Computed values

Task: estimate the DFT (LDA) result for silicon diselenide in I-42d.
Answer: energy relative to the Ibam phase -19.10 meV atom⁻¹

Task: estimate the PET-MAD-S 1.6 (machine-learned potential) result for SiS2 in P63/mmc (remark: doubtful: it includes the strain energy of another functional's geometry).
Answer: energy relative to the Ibam phase 631.0 meV atom⁻¹

Task: estimate the PBE+D3(BJ) result for beryllium chloride in P-3m1.
Answer: energy relative to the Ibam phase 224.1 meV atom⁻¹

Task: estimate the DFT (r2SCAN) result for zinc metasilicate in Ibam (started as C2/c) (remark: doubtful: it includes the strain energy of another functional's geometry).
Answer: energy relative to the Ibam phase 0.010 meV atom⁻¹